DFT results

Formula & System & Method & Remark & log10 of the number of barrier crossings per second per free site from the gas at 1 Torr, 100 °C & log10 of the number of barrier crossings per second per free site from the gas at 1 Torr, 200 °C & log10 of the number of barrier crossings per second per free site from the gas at 1 Torr, 300 °C & log10 of the number of barrier crossings per second per free site from the gas at 1 Torr, 400 °C \\
\hline
hydroxylated (101) surface of α-cristobalite SiO₂, 4.9 OH nm⁻², all single silanols & reaction O-Mn(EtCp)* + H2 → O-MnH* + EtCpH (co-reactant's ligand exchange; following O-H* + Mn(EtCp)2 → O-Mn(EtCp)* + EtCpH; the grafted Mn is bonded to one O and one OH of the surface), A = 1.63 nm² per surface cell & transition-state theory on r2SCAN+rVV10 & this method missed its lab check on barriers; the products lie above the transition state & -9.3 & -6.5 & -4.7 & -3.5 \\